When MoMgN2 in P63/mmc, No. 194 (+3% (0001) biaxial strain, out-of-plane dimension fixed) is calculated with optB88-vdW, the hole effective mass (harmonic mean over directions) is 0.421 m_0.

We ran r2SCAN on chalcopyrite magnesium silicon phosphide in I-42d, No. 122 ([100] axis strained by +1%, remaining dimensions unchanged) and found that its hole effective mass (harmonic mean over directions) is 0.368 m_0, its median energy of optical transitions is 4.984 eV, its strain energy Es is 0.820 meV atom⁻¹ and its σ_uniaxial (tensile > 0) is 1.294 GPa.

We ran r2SCAN on ZnHg3Mg2S6 in P3m1, No. 156 (pressurized to 2 GPa) and found that its hole effective mass (harmonic mean over directions) is 0.402 m_0.

We ran PBEsol+D3(BJ) on In2CuNaSe2Te2 in C2, No. 5 (remark: doubtful: the gap is so narrow that the bands may be inverted) and found that its hole effective mass (harmonic mean over directions) is 0.138 m_0.

When phosphoric acid (H3PO4) in Cm, No. 8 is calculated with rev-vdW-DF2 (remark: doubtful), the hole effective mass (harmonic mean over directions) is 2.801 m_0.

When Ba2NCl in R-3m, No. 166 is calculated with LDA, the hole effective mass (harmonic mean over directions) is 1.680 m_0.

When Nb2O5 in P-1 (at 16 GPa) is calculated with r²SCAN+D3(BJ), the hole effective mass (harmonic mean over directions) is 1.077 m_0.

When TlPbIBr2 in Cmc21 (on the lattice of CsPbIBr2) is calculated with optPBE-vdW (remark: doubtful), the hole effective mass (harmonic mean over directions) is 1.158 m_0.

We ran PBEsol+D3(BJ) on C4O2Se4 in P21/c (-0.75% biaxial strain in the (010) plane) and found that its hole effective mass (harmonic mean over directions) is 3.772 m_0.

When Sb4SSe3Te2 in R3m, No. 160 ((0001) plane strained biaxially by -2%) is calculated with r²SCAN+rVV10, the hole effective mass (harmonic mean over directions) is 3.021 m_0.

When Ta2AgNaN4 in C2, No. 5 (ordered, space group C2) is calculated with PBEsol (remark: doubtful: it relaxed to a cell whose proportions differ from the given one's by over 8%), the hole effective mass (harmonic mean over directions) is 1.777 m_0 and the energy per atom referenced to the I-4 atomic arrangement is 1.078 meV atom⁻¹.

We ran PBEsol on Ta2NaRbO6 in Amm2, No. 38 (using the KNaTa2O6 cell parameters) (remark: doubtful) and found that its hole effective mass (harmonic mean over directions) is 1.501 m_0.

We ran LDA on AlGaN2 in Cm, No. 8 ((100) plane strained biaxially by +0.75%) and found that its hole effective mass (harmonic mean over directions) is 0.547 m_0.

We ran r²SCAN-L on Be2STe in Pmc21, No. 26 and found that its hole effective mass (harmonic mean over directions) is 0.466 m_0.

When K3AsP2 in C2/c, No. 15 (+0.8% uniaxial deformation along [100]) is calculated with r2SCAN (remark: doubtful), the hole effective mass (harmonic mean over directions) is 2.475 m_0.

When SnSSe in Ima2 is calculated with r²SCAN+D3(BJ) (remark: doubtful), the hole effective mass (harmonic mean over directions) is 0.746 m_0.